Simulation summary

Within DFT (r2SCAN), CsUO2(NO3)3 [R-3c] is found to have a bulk modulus of 11 GPa.
orthorhombic Sr₂Fe₃O₃Se₂ [Pbam, orthorhombic] was studied in DFT (r2SCAN), where its bulk modulus equals 84 GPa.
LaZr4S8 [R-3m] was studied in DFT (r2SCAN), where its bulk modulus equals 57 GPa.
Within DFT (r2SCAN), rhombohedral LaYO₂ [R3̄m, rhombohedral] is found to have a bulk modulus of 99 GPa.